Q: What does PBEsol on HSE06 geometries give for interstitial H (charge -1; 0.1 Å into the amorphous Al2O3 from the interface at the Ga face (0001) of GaN; nearest its centre are H at 0.0 Å, Ga at 1.8 Å and Ga at 2.0 Å) in a stack of Al2O3 on (0001)-oriented GaN (remark: atoms' shifts narrowly missed their lab check; one small model of the interface; the glass has partly ordered)?
A: The defect-induced initial-state Ga 2p CLS of a single atom at 1.8 Å from the centre of the defect is -0.73 eV, the defect-induced initial-state Ga 2p CLS of a single atom at 2.0 Å from the centre of the defect is -0.57 eV, the defect-induced initial-state Ga 2p CLS of a single atom at 2.1 Å from the centre of the defect is -0.55 eV, the initial-state O 1s core-level shift (CLS) in binding energy due to the defect for a single atom at 2.4 Å from its centre (lower in value of 2 inequivalent sites there) is -0.73 eV, the initial-state ΔBE(O 1s) due to the defect (single atom, higher ΔBE of 2 site types 2.4 Å from defect center) is -0.48 eV and the initial-state N 1s core-level shift (CLS) in binding energy due to the defect for a single atom at 2.5 Å from its centre (lower in value of 2 inequivalent sites there) is -0.90 eV.

Task: estimate the PBEsol on HSE06 geometries result for an N vacancy (charge -1; 1.3 Å into the GaN from the interface at the Ga face (0001) of GaN; nearest its centre are O at 0.3 Å, Ga at 2.0 Å and Ga at 2.0 Å) in a stack of slab of GaN with SiO2-covered polar faces (remark: atoms' shifts narrowly missed their lab check; one small model of the interface; atoms move off their sites).
Answer: defect-induced initial-state Ga 2p CLS of a single atom at 3.6 Å from the centre of the defect -0.94 eV